First-principles data

When As$_3$Ga$_2$In$_2$P (space group #42) is calculated with PET-OMAD-S (machine-learned potential), the mixing energy relative to InGaP$_2$ and InGaAs$_2$ in the P-4m2 structure is 1.671 meV atom⁻¹.